First-principles data

Sb on S's site in free-standing monolayer 1T-HfS2 / r2SCAN+rVV10 + spin-orbit coupling (remark: such values missed their lab check) / transition level above valence band (0/-1): 1.08 eV / transition level below conduction band (0/-1): 0.49 eV / transition level relative to the vacuum level (0/-1): -5.56 eV
molecular O2 at an interstitial site in a-In-Zn-O (In:Zn atomic ratio 1:2), at a site beside a void where it rests at charge 0 as a triplet O2 molecule, with O bonded to In at 2.52 Å, In at 2.55 Å, and O bonded to Zn at 2.49 Å, Fermi level at the conduction band minimum, against O2 gas / r2SCAN (remark: a learned potential made the glass; not checked against measurements, and a related check on crystals missed; without dispersion; one site in one model; includes a lasting rearrangement of the glass) / formation energy (charge -2): 0.32 eV
substrate-free 1L 2H-WS2 with one Sb adatom / r2SCAN+rVV10 / most stable charge with Fermi level in mid gap: 0.00 e
one iridium atom on an unsupported, defect-free monolayer of 1H-MoTe2 / HSE06+rVV10 on r2SCAN+rVV10 geometries (remark: not checked against measurements) / barrier to pass through the sheet from its deepest site: 2.83 eV